rhombohedral Ni6Nb2Mo2O17 in R32 by r2SCAN+U+rVV10 (remark: the magnetic order is undecided) => net magnetization 0.15 Bohr magnetons per atom
rhombohedral Bi17Se4 in R-3m by r2SCAN+D4 => net magnetization 0.00 Bohr magnetons per atom
LaNdWO6 in I41cd by r²SCAN (remark: 4f moments left out) => net magnetization 0.00 Bohr magnetons per atom
triclinic Li3MgBeAl7Sb4Te8 in P1 by r2SCAN+rVV10 => net magnetization 0.00 Bohr magnetons per atom
orthorhombic Hf2O3S in Pcca by r²SCAN => net magnetization 0.00 Bohr magnetons per atom
Mn4RuSiB2 in I4/mcm by r²SCAN => net magnetization 1.38 Bohr magnetons per atom
orthorhombic K2YF5 in Cmcm by r²SCAN => net magnetization 0.00 Bohr magnetons per atom
cubic AgAsO3 in F-43m by r²SCAN => net magnetization 0.00 Bohr magnetons per atom
orthorhombic K2CuAlAs2 in Ibam by r2SCAN+rVV10 => net magnetization 0.00 Bohr magnetons per atom
cubic Ir2Mo3O12 in P2_13 by r2SCAN+U => net magnetization 0.00 Bohr magnetons per atom
orthorhombic SrIrAl4 in Pmma by r²SCAN => net magnetization 0.00 Bohr magnetons per atom
cubic Ca2Pt in Fd-3m by r2SCAN+rVV10 => net magnetization 0.00 Bohr magnetons per atom
Ag3CdGa2Te6 in Pm by OFR2 => net magnetization 0.00 Bohr magnetons per atom
SrLaMgSbO6 in P21 by r²SCAN => net magnetization 0.00 Bohr magnetons per atom
K2HgGeS4 in I-42m by r²SCAN => net magnetization 0.00 Bohr magnetons per atom
monoclinic ordered MgGe0.5Si0.5N2 in Pc by r2SCAN+rVV10 => net magnetization 0.00 Bohr magnetons per atom